Simulation summary

Crystal & Case & Theory & Remark & Ga 1s BE shift (initial state only) vs. mean Ga BE of the defect-free film [eV] & Ga 1s binding energy shift in the initial-state approximation, relative to the same atom without the defect [eV] \\
\hline
Ga$_{2}$O$_{3}$ (amorphous) & Ga atom (bonded to 4 O; 3.59 Å from the defect) at interstitial H (charge -1; as H on metal; nearest metals Ga at 1.7 Å, Ga at 1.8 Å, Ga at 2.6 Å, Ga at 2.9 Å and Ga at 3.2 Å) & r²SCAN & not checked against measurements; a learned potential made the glass; usually not the lowest form at this charge; without the cell's charged background, about 0.2 eV higher per unit of positive charge; with the core hole its sign may differ & -0.24 & 0.01 \\
amorphous Ga-Zn-O with Ga:Zn = 1:1 & Ga atom (bonded to 4 O; 3.23 Å from the defect) at interstitial H (charge -1; as a hydroxyl; nearest metals Ga at 2.5 Å, Zn at 2.6 Å, Zn at 2.8 Å, Zn at 2.8 Å and Ga at 3.1 Å) & r²SCAN & not checked against measurements; a learned potential made the glass; metals trap two of the electrons; includes a lasting rearrangement of the glass; without the cell's charged background, about 0.2 eV higher per unit of positive charge; with the core hole its sign may differ & -0.37 & -0.16 \\
amorphous In-Ga oxide (In:Ga = 1:5) & Ga atom (bonded to 4 O; 2.55 Å from the defect) at interstitial H (charge +1; as a hydroxyl; nearest metals Ga at 2.3 Å, Ga at 2.5 Å, Ga at 2.6 Å, Ga at 2.7 Å and Ga at 2.9 Å) & r²SCAN & not checked against measurements; a learned potential made the glass; without the cell's charged background, about 0.2 eV higher per unit of positive charge; with the core hole its sign may differ & -0.20 & 0.10 \\
amorphous Ga-Zn-O with Ga:Zn = 2:1 & Ga atom (neighbours O at 1.82, 1.85, 1.89 and 1.92 Å; nearest metal Zn at 2.63 Å; 2.88 Å from the defect) at interstitial H (charge +1; as a hydroxyl; nearest metals Ga at 2.4 Å, Ga at 2.4 Å, Ga at 2.6 Å, Ga at 2.9 Å and Ga at 2.9 Å) & r²SCAN & not checked against measurements; a learned potential made the glass; includes a lasting rearrangement of the glass; without the cell's charged background, about 0.2 eV higher per unit of positive charge; with the core hole its sign may differ & 0.27 & 0.22 \\
a-InGaZnO (In:Ga:Zn = 2:3:1) & Ga atom (bonded to 3 O and 1 H; to 4 O without the defect; 1.56 Å from the defect) at an O vacancy with one H 2.9 Å away (charge -1; as H on metal; the missing O was bonded to 1 In and 2 Ga; the metals nearest to the vacant site are Ga at 1.4 Å, Ga at 1.6 Å, In at 2.2 Å, Ga at 2.8 Å and Ga at 3.5 Å) & r²SCAN & not checked against measurements; a learned potential made the glass; metals trap two of the electrons, and in HSE06 such forms are almost never as stable as charge +1; without the cell's charged background, about 0.2 eV higher per unit of positive charge; with the core hole its sign may differ & 0.11 & 0.13 \\
amorphous Ga-Zn-O with Ga:Zn = 5:1 & Ga atom (with a share of the trapped electrons; neighbours O at 1.88, 1.90 and 1.97 Å; nearest metal Ga at 2.49 Å; 1.21 Å from the defect) at an O vacancy (charge 0; the missing O was bonded to 3 Ga; nearest metals Ga at 1.2 Å, Ga at 1.7 Å, Ga at 2.6 Å, Ga at 3.1 Å and Ga at 3.1 Å) & r²SCAN & not checked against measurements; a learned potential made the glass; includes a lasting rearrangement of the glass; with the core hole its sign may differ & 0.16 & 0.15 \\
amorphous Ga-Zn oxide (Ga:Zn = 1:2) & Ga atom (bonded to 4 O; 3.98 Å from the defect) at an O vacancy (charge 0; the missing O was bonded to 4 Zn; nearest metals Zn at 1.4 Å, Zn at 1.4 Å, Zn at 1.7 Å, Zn at 3.1 Å and Zn at 3.4 Å) & r²SCAN & not checked against measurements; a learned potential made the glass; with the core hole its sign may differ & -0.05 & -0.14 \\